DFT results

Within r²SCAN, Pd4AuSn (C2/m) is found to have a nearest neighbours (Pd–Au) of 2.80 Å and a nearest neighbours (Pd–Sn) of 2.80 Å. La₂Ga₂Se (R3̄m) was studied in r²SCAN+rVV10, where its nearest neighbours (Ga–Ga) equals 2.52 Å and its nearest neighbours (La–Se) equals 3.08 Å.